Te2Se, neutral Te vacancy (3-fold site) in a sheet, 48-atom cell, Se-rich | HSE06 (remark: doubtful: the cells may differ in a second way, such as a distortion that only some of them made, so their differences needn't come from the stated change) | E$_{form}$ 0.30 eV
CdSnAs2 (P-4m2), neutral As vacancy, 32-atom cell, from the pure elements | HSE06 (remark: doubtful: it includes the strain energy of another functional's geometry) | E$_{form}$ 1.69 eV